[r2SCAN] amorphous InGaZnO4 of low density (5.53 g/cm³), Zn atom (bonded to 4 O; 2.69 Å from the defect) at interstitial H (charge +1; as a hydroxyl; nearest metals In at 2.6 Å, Zn at 2.7 Å, In at 2.8 Å, Ga at 3.0 Å and In at 3.1 Å) (remark: such values missed their lab check; a learned potential made the glass; the sign means little, as η is near 1): C_Q (e²qQ/h) of ⁶⁷Zn = 12.3 MHz, electric field gradient asymmetry parameter = 0.91
[r2SCAN] amorphous In-Zn oxide (In:Zn = 2:1), Zn atom (bonded to 4 O at 1.88 to 2.03 Å), defect-free, quenched sample 1 (remark: such values missed their lab check; a learned potential made the glass): C_Q (e²qQ/h) of ⁶⁷Zn = 30.6 MHz, electric field gradient asymmetry parameter = 0.83
[HSE06 on r²SCAN geometries] In-Zn-O in the amorphous phase (In:Zn at. ratio 1:3), Zn atom (bonded to 4 O; 2.82 Å from the defect) at interstitial H (charge -1; as H on metal; nearest metals Zn at 1.7 Å, In at 1.9 Å, Zn at 2.6 Å, Zn at 2.8 Å and Zn at 3.2 Å) (remark: such values missed their lab check; a learned potential made the glass; usually not the lowest form at this charge): C_Q (e²qQ/h) of ⁶⁷Zn = 25.9 MHz
[r2SCAN] amorphous InGaZnO_x (In/Ga/Zn molar ratio 1/1/4), Zn atom (bonded to 4 O at 1.89 to 2.32 Å), undefected host, quenched structure no. 4 (remark: such values missed their lab check; a learned potential made the glass): C_Q (e²qQ/h) of ⁶⁷Zn = 37.1 MHz, electric field gradient asymmetry parameter = 0.53
[r²SCAN with semicore states] amorphous InGaZnO_x (In/Ga/Zn molar ratio 1/3/2), Zn atom (bonded to 4 O at 1.91 to 2.06 Å), undefected host, quenched structure no. 4 (remark: such values missed their lab check; a learned potential made the glass): C_Q (e²qQ/h) of ⁶⁷Zn = 22.5 MHz
[r2SCAN] amorphous In-Ga-Zn oxide (In:Ga:Zn = 2:1:1), Zn atom (bonded to 5 O; 2.62 Å from the defect) at an O vacancy holding one H (charge -1; as H on metal; the missing O was bonded to 1 In, 1 Ga and 1 Zn; nearest metals In at 2.2 Å, In at 2.6 Å, Ga at 3.3 Å, Zn at 3.6 Å and Ga at 3.8 Å) (remark: such values missed their lab check; a learned potential made the glass; it may ionize in a larger cell; metals trap two of the electrons, and in HSE06 such forms are almost never as stable as charge +1; includes a lasting rearrangement of the glass): C_Q (e²qQ/h) of ⁶⁷Zn = 22.0 MHz, electric field gradient asymmetry parameter = 0.37
[r2SCAN] amorphous InGaZnO_x (In/Ga/Zn molar ratio 1/4/1), Zn atom (bonded to 4 O at 1.90 to 1.98 Å), undefected host, quenched structure no. 2 (remark: such values missed their lab check; a learned potential made the glass): C_Q (e²qQ/h) of ⁶⁷Zn = 14.4 MHz, electric field gradient asymmetry parameter = 0.88
[HSE06 on r²SCAN geometries] amorphous InGaZnO_x (In/Ga/Zn molar ratio 5/1/6), Zn atom (neighbours O at 1.94, 1.95, 1.97 and 2.00 Å; nearest metal Zn at 2.85 Å; 3.74 Å from the defect) at interstitial H (charge +1; as a hydroxyl; nearest metals Zn at 2.5 Å, Zn at 2.6 Å, In at 2.7 Å, In at 3.0 Å and Zn at 3.3 Å) (remark: such values missed their lab check; a learned potential made the glass): C_Q (e²qQ/h) of ⁶⁷Zn = 16.8 MHz, electric field gradient asymmetry parameter = 0.39